## tetragonal La2AuZn4Al3 in P-4m2
DFT (r2SCAN) results
R at λ = 450 nm: 54 %
R at λ = 550 nm: 56 %
R at λ = 633 nm: 57 %
R at λ = 650 nm: 57 %

## Na2PdP in Cmcm
DFT (r2SCAN) results
R at λ = 450 nm: 25 %
R at λ = 550 nm: 26 %
R at λ = 633 nm: 35 %
R at λ = 650 nm: 36 %

## trigonal Sc3AgGa2 in P-3m1
DFT (r2SCAN) results
R at λ = 450 nm: 50 %
R at λ = 550 nm: 49 %
R at λ = 633 nm: 51 %
R at λ = 650 nm: 52 %

## orthorhombic Nb6Mo5Si in Immm
DFT (r2SCAN) results
R at λ = 450 nm: 57 %
R at λ = 550 nm: 61 %
R at λ = 633 nm: 62 %
R at λ = 650 nm: 62 %

## tetragonal Sr2Zn4GaAl3 in P-4m2
DFT (r2SCAN) results
R at λ = 450 nm: 52 %
R at λ = 550 nm: 56 %
R at λ = 633 nm: 53 %
R at λ = 650 nm: 52 %

## orthorhombic Mn2Pd3Pt in Cmmm
DFT (r2SCAN) results
R at λ = 450 nm: 61 %
R at λ = 550 nm: 59 %
R at λ = 633 nm: 58 %
R at λ = 650 nm: 58 %

## cubic CuZr2Se4 in Fd-3m
DFT (r2SCAN) results
R at λ = 450 nm: 25 %
R at λ = 550 nm: 36 %
R at λ = 633 nm: 38 %
R at λ = 650 nm: 37 %

## tetragonal SrZn6Ga2 in P4/mmm
DFT (r2SCAN) results
R at λ = 450 nm: 71 %
R at λ = 550 nm: 69 %
R at λ = 633 nm: 63 %
R at λ = 650 nm: 62 %

## orthorhombic PtAu2Ga6 in Immm
DFT (r2SCAN) results
R at λ = 450 nm: 58 %
R at λ = 550 nm: 54 %
R at λ = 633 nm: 67 %
R at λ = 650 nm: 69 %

## trigonal YScNi2Ga2 in P-3m1
DFT (r2SCAN) results
R at λ = 450 nm: 42 %
R at λ = 550 nm: 49 %
R at λ = 633 nm: 59 %
R at λ = 650 nm: 60 %

## orthorhombic Zr2PdN in Cmcm
DFT (r2SCAN) results
R at λ = 450 nm: 46 %
R at λ = 550 nm: 53 %
R at λ = 633 nm: 57 %
R at λ = 650 nm: 57 %

## monoclinic Zn7Al5 in C2/m
DFT (r2SCAN) results
R at λ = 450 nm: 87 %
R at λ = 550 nm: 88 %
R at λ = 633 nm: 87 %
R at λ = 650 nm: 87 %

## Ti5Mn4Au in P4/mmm
DFT (r2SCAN) results
R at λ = 450 nm: 50 %
R at λ = 550 nm: 53 %
R at λ = 633 nm: 52 %
R at λ = 650 nm: 51 %

## Sc2N in R-3m
DFT (r2SCAN) results
R at λ = 450 nm: 26 %
R at λ = 550 nm: 41 %
R at λ = 633 nm: 48 %
R at λ = 650 nm: 49 %

## orthorhombic Cu2Ag2Au7 in Imm2
DFT (r2SCAN) results
R at λ = 450 nm: 54 %
R at λ = 550 nm: 63 %
R at λ = 633 nm: 74 %
R at λ = 650 nm: 76 %

## WRhPd in Cmcm
DFT (r2SCAN) results
R at λ = 450 nm: 58 %
R at λ = 550 nm: 60 %
R at λ = 633 nm: 59 %
R at λ = 650 nm: 59 %